{"compound": "B diffusion along the Σ5 (210)[001] symmetric tilt grain boundary in fcc Cu", "method": "r²SCAN", "remark": "this method missed its lab check", "segregation energy from its most stable site in bulk Cu (negative if bound) [eV]": -1.61}